MnAl (#221), (110) surface plane, t_film = 6.2 Å | r²SCAN | average distance from each atom to its closest neighbor 2.621 Å | slab thickness between the outermost nuclei 4.499 Å | shortest interatomic distance 2.621 Å
ZrTi₄Ir (#12), (010) surface plane, t_film = 9.0 Å | r²SCAN | average distance from each atom to its closest neighbor 2.597 Å | slab thickness between the outermost nuclei 6.984 Å | shortest interatomic distance 2.523 Å
HgGeSe (#11), (010) surface plane, t_film = 9.9 Å | GGA-PBEsol | average distance from each atom to its closest neighbor 2.655 Å | slab thickness between the outermost nuclei 8.743 Å | shortest interatomic distance 2.412 Å
ZrMoSi (Pnma), (100) surface, 13.9 Å film | r²SCAN | average distance from each atom to its closest neighbor 2.583 Å | slab thickness between the outermost nuclei 12.88 Å | shortest interatomic distance 2.418 Å
CdHg₂ZnS₄ (#156), (112̄0) surface plane, t_film = 10.1 Å | HSE | average distance from each atom to its closest neighbor 2.431 Å | slab thickness between the outermost nuclei 8.748 Å | shortest interatomic distance 2.271 Å
Pd5NiGeSi2 (Amm2), (010) surface, 22.5 Å film | r²SCAN | average distance from each atom to its closest neighbor 2.387 Å | slab thickness between the outermost nuclei 20.89 Å | shortest interatomic distance 2.292 Å
Ti₃FeN (#63), (110) surface plane, t_film = 11.4 Å | r²SCAN | average distance from each atom to its closest neighbor 2.087 Å | slab thickness between the outermost nuclei 10.32 Å | shortest interatomic distance 1.949 Å
Pt₂Ni₅Ga₂ (#12), (110) surface plane, t_film = 13.5 Å | r²SCAN | average distance from each atom to its closest neighbor 2.458 Å | slab thickness between the outermost nuclei 12.80 Å | shortest interatomic distance 2.385 Å